DFT results

InAuF5 in P4/n
functional: r²SCAN-L
remark: doubtful: it includes the strain energy of another functional's geometry
ΔH_f: -1.70 eV per atom

AlAu6Zr in P4/mmm
functional: r²SCAN+SOC
ΔH_f: -0.26 eV per atom

MgNiPtTi in F-43m
functional: r²SCAN
ΔH_f: -0.65 eV per atom

NiSrF6 in R-3
functional: HSE06
ΔH_f: -2.55 eV per atom

ZnAu5Ba in I-4m2
functional: PBEsol
ΔH_f: -0.36 eV per atom

Ni2PtCoSi5 in Imm2
functional: LDA
remark: doubtful: it includes the strain energy of another functional's geometry
ΔH_f: -0.45 eV per atom

In2PbCl2Br2 in C2/m
functional: rVV10
ΔH_f: -1.09 eV per atom

In2AgPdNi2 in Amm2
functional: PBEsol
ΔH_f: -0.06 eV per atom

MgCs2Si in Cmcm
functional: MS2
remark: doubtful: it includes the strain energy of another functional's geometry
ΔH_f: 0.06 eV per atom

BaSbH in P1
functional: r²SCAN
remark: doubtful: it includes the strain energy of another functional's geometry
ΔH_f: -0.78 eV per atom

C4H6Cl10Ge4 in P-1
functional: SevenNet-l3i5+D3(BJ) (machine-learned potential)
ΔH_f: -0.61 eV per atom

ReMoS4 in P21/m
functional: SCAN
remark: doubtful: it includes the strain energy of another functional's geometry
ΔH_f: -0.64 eV per atom

AuRbF6 in R-3
functional: HSE06
ΔH_f: -1.51 eV per atom

Mo4AlSn in I422
functional: PBEsol
ΔH_f: 0.29 eV per atom

Sn3Cu2In2 in I4/mmm
functional: PET-OMat-S (machine-learned potential)
ΔH_f: 0.10 eV per atom

CuAsSeTe in R-3m
functional: rSCAN
remark: doubtful: it includes the strain energy of another functional's geometry
ΔH_f: 0.00 eV per atom

GaAlTi4C2 in P-6m2
functional: rVV10
ΔH_f: -0.72 eV per atom

Ni4Co3Mn3 in P3m1
functional: MACE-MPA-0 (machine-learned potential)
ΔH_f: 0.01 eV per atom

ZrNb2ReS8 in P3m1
functional: r²SCAN+D3(BJ)
ΔH_f: -1.13 eV per atom

RbIrF6 in R-3m
functional: r²SCAN
ΔH_f: -2.11 eV per atom

Nb2Ti2CN in P3m1
functional: MACE-MPA-0 (machine-learned potential)
ΔH_f: -0.85 eV per atom

SrLaRu2Pb2 in P4mm
functional: PBEsol
ΔH_f: -0.18 eV per atom

Mo2V in P21/m
functional: LDA
remark: doubtful: it includes the strain energy of another functional's geometry
ΔH_f: -0.07 eV per atom

V2YKO7 in P4/mmm
functional: PBE+U
ΔH_f: -2.70 eV per atom